Calculated properties

| Compound | Space group | System | Method | Remark | Result |
|---|---|---|---|---|---|
| Hf3ZrO8 | P1 | N substituting for O (site 8 of 8), 1 in 16 | PBE | - | net spin moment of the cell 1 μB; largest spin moment on one atom 0.592 μB |
| Pb2MgSeTe2 | I4mm | (110) surface, 6.3 Å film | PBE | - | ionization energy 4.6 eV |
| Sc3RuIr2P3 | No. 38 | arsenic substituting for phosphorus (As_P) (next to 4 Ir, 2 Ru and 3 Sc), 8.33% As | PBEsol | - | lattice constant a 3.817 Å; lattice constant b 11.01 Å; lattice constant c 6.355 Å; mean distance from the doped site to its 9 nearest neighbours 2.602 Å; change in volume per atom 0.802 % |
| CoNi4Al5 | P4/mmm | - | MEAM (force field) | - | volume 12 Å³/atom |
| AgCu3O2 | No. 166 | - | PBEsol+U+D3 | - | elastic Debye temperature 142.2 K |
| Ge2Sc2SeTe4 | No. 8 | (010)-oriented surface, 11.5 Å film | PBEsol | - | electron affinity 3.9 eV |
| Fe3Co2Pt | No. 123 | (110)-oriented surface, 7.8 Å film | r2SCAN | doubtful: it includes the strain energy of another functional's geometry | surface energy 2.4 J/m2 |
| ordered Cd0.5Zn0.5Cl2 | No. 12 | atomically thin sheet, 1 layer | PBE+D3(BJ) | - | energy of formation -1.1 eV/atom |
| TaNbAsP | No. 7 | - | r2SCAN | - | energy of formation -0.9 eV/atom |
| ordered Ga0.5Al0.5Sb | No. 160 | (11-20)-oriented surface, 8.7 Å film | PBEsol | - | electron affinity 4.1 eV |
| TiCuAl2 | No. 31 | (100)-oriented surface, 8.2 Å film | PBEsol | - | work function 4.4 eV |
| FeNiB2 | No. 38 | (010)-oriented surface, 5.8 Å film | PET-OMat-S (machine-learned potential) | - | surface energy 2.8 J/m2 |
| PtNiSi2 | No. 31 | - | PBE | - | lattice constant a 3.520 Å; lattice constant b 5.398 Å; lattice constant c 5.832 Å; density 9.288 g/cm³; mean distance to the nearest neighbour 2.365 Å; shortest distance between two atoms 2.360 Å |
| ordered Mg0.5Zn0.5Se | No. 156 | neutral zinc vacancy (V_Zn) (site 1 of 3), 36-atom cell, from the pure elements | PBE | - | defect formation energy 3.6 eV |
| SnSiO4 | P-421m | (100) surface, 4.5 Å film | r2SCAN+rVV10 | - | electron affinity 5.1 eV |
| Bi3SbSe2Te4 | - | atomically thin sheet | PBE | doubtful | electron affinity 4.2 eV |